Computed values

Formula, Space group, System, Theory, Remark, Substitutional energy [eV]
ZrSn2S6, "P-31m, no. 162", "nitrogen substitutional on sulfur (NS), 1 in 18", MACE-MPA-0+D3(BJ) (machine-learned potential), -, 2.22
Ga4P2AsSb, "Pm, no. 6", "tin substitutional on arsenic (SnAs), 1 in 4", optB88-vdW, doubtful: it includes the strain energy of another functional's geometry, 1.23
Ba2Si, "P31m, no. 157", "bismuth substitutional on silicon (BiSi) (3-fold site), 1 in 9", MACE-MPA-0 (machine-learned potential), -, -1.60
Sr5InGe2, "Fmmm, no. 69", "lead substitutional on indium (PbIn), 1 in 4", PBEsol, -, -0.76
Al6BAs7, "R3m, no. 160", "gallium substitutional on boron (GaB), 1 in 4", r2SCAN, -, -2.40
Sr3Ca2Sb3, "P6_3/mcm, no. 193", "barium substitutional on calcium (BaCa), 1 in 8", PET-OMat-S (machine-learned potential), -, 0.16
β-InSe, P63/mmc, "Ga substituting for In, 1 in 16", rVV10, -, -0.05
HfZrGe2, Pmc21, "Pb substituting for Ge (next to 2 Ge, 4 Hf and 3 Zr), 1 in 16", r2SCAN+SOC, doubtful: it includes the strain energy of another functional's geometry, 1.99
Nb6CN5, "P-6m2, no. 187", "phosphorus substitutional on nitrogen (PN) (site 2 of 3), 1 in 20", MS-PBEl, doubtful: it includes the strain energy of another functional's geometry, 2.55
wurtz-stannite Cu2HgSiSe4, -, "molybdenum substitutional on copper (MoCu), 1 in 8", HSE06, doubtful: it includes the strain energy of another functional's geometry, 3.66
Ca3Zn, "Cmcm, no. 63", "hafnium substitutional on calcium (HfCa) (6-fold site), 1 in 18", PBEsol, doubtful, 1.41
Zn2SiO4, "I-42d, no. 122", "molybdenum substitutional on zinc (MoZn), 1 in 16", r2SCAN, -, 3.60
Li2ThTl2S4, C2/m, "Cl substituting for S (next to 1 Li), 1 in 16", PBEsol, -, 0.38
A7 Sb, -, "zirconium on a lattice site (ZrSb), 1 in 54", r2SCAN, -, 0.43
MnAlSi, "P4/nmm, no. 129", "lead substitutional on aluminum (PbAl), 1 in 8", r2SCAN, -, 2.41
La2AgF8, "C2/m, no. 12", "barium substitutional on lanthanum (BaLa), 1 in 6", r2SCAN, -, 3.97
Ba2MgAu, R3m, "Pb substituting for Mg, 1 in 7", GAM, -, -0.20
SrAg2Al2, "Cmme, no. 67", "tin substitutional on aluminum (SnAl) (4-fold site), 1 in 12", PET-MAD-S 1.6 (machine-learned potential), -, -0.20
B20 RuGe, -, "selenium substitutional on ruthenium (SeRu), 1 in 16", r2SCAN, -, 3.15
ordered In0.4Ga0.6N, "I-4m2, no. 119", "arsenic substitutional on nitrogen (AsN) (site 2 of 3), 1 in 25", LDA, doubtful: it includes the strain energy of another functional's geometry, 2.67
D022 NbAl3, -, "arsenic substitutional on niobium (AsNb), 1 in 9", optB88-vdW, doubtful: it includes the strain energy of another functional's geometry, 3.13
SnGe2Si3N8, "Imm2, no. 44", "phosphorus substitutional on nitrogen (PN) (next to 2 Ge and 2 Si), 1 in 16", MS2, doubtful: it includes the strain energy of another functional's geometry, 3.36
V3W5, Im-3m, "Nb substituting for W (next to 6 V and 2 W), 1 in 20", HSE06, -, 0.33
rock-salt ZrN, -, "platinum substitutional on zirconium (PtZr), 1 in 27", rev-vdW-DF2, doubtful: it includes the strain energy of another functional's geometry, 5.75